## Ba(NO2)Cl in Pmmn, #59
r²SCAN+rVV10 results
formation energy per atom: -1.72 eV/atom

## Li3B2H in Cmcm, #63
DFT (PBE) results
formation energy per atom: -0.13 eV/atom

## RbK3Nb4N8 in P-4, #81
hybrid DFT (HSE06) results
formation energy per atom: -0.85 eV/atom

## La2Hg2Cd12Zn3 in R-3m, #166
DFT (r2SCAN) results
formation energy per atom: -0.22 eV/atom

## CsNaSe in P63/mmc, #194
r²SCAN+rVV10 results
formation energy per atom: -1.26 eV/atom

## MgPd2Sn in P4/mmm
DFT (r2SCAN) results
formation energy per atom: -0.56 eV/atom

## ordered Hg0.5Zn0.5 in P213, #198
DFT (r2SCAN) results
formation energy per atom: 0.16 eV/atom

## RhIrPt in Pnma
DFT (r2SCAN) results
formation energy per atom: 0.01 eV/atom

## NaBiTi2O6 (NBT) in R3, #146
r²SCAN+rVV10 results
formation energy per atom: -2.70 eV/atom

## LiTiIr2 in Fm-3m, #225
DFT (r2SCAN) results
formation energy per atom: -0.71 eV/atom

## CsSrPSe4 in Pnma
r²SCAN+rVV10 results
formation energy per atom: -1.22 eV/atom

## Sc2TcAg in Fm-3m, #225
DFT (r2SCAN) results
formation energy per atom: -0.23 eV/atom

## La2Ni2I in P-6m2, #187
r²SCAN+rVV10 results
formation energy per atom: -0.77 eV/atom

## Cu2HgSiSe4 in I-42m, #121
DFT (r2SCAN) results
formation energy per atom: -0.35 eV/atom

## LiBa2AgH6 in P4/mmm, #123
DFT (r2SCAN) results
formation energy per atom: -0.48 eV/atom

## Tl2SbF5 in I4mm, #107
vdW-DF-cx results
formation energy per atom: -2.04 eV/atom

## NiPdH2 in R-3m, #166
DFT (r2SCAN) results
formation energy per atom: 0.00 eV/atom

## Li3MoF6 in R32, #155
r²SCAN+U results
formation energy per atom: -2.93 eV/atom

## SrPd3As in P4mm, #99
DFT (r2SCAN) results
formation energy per atom: -0.74 eV/atom

## K2SnGeH6 in Pm, #6
r²SCAN+rVV10 results
formation energy per atom: -0.15 eV/atom

## Sm2CF2 in P-3m1, #164
DFT (r2SCAN) results
formation energy per atom: -2.62 eV/atom

## CsLuCdTe3 in Cmcm, #63
DFT (r2SCAN) results
formation energy per atom: -1.25 eV/atom

## Li2Al3 in I41/amd, #141
DFT (r2SCAN) results
formation energy per atom: -0.07 eV/atom

## YBeI in P-3m1, #164
r²SCAN+rVV10 results
formation energy per atom: -0.79 eV/atom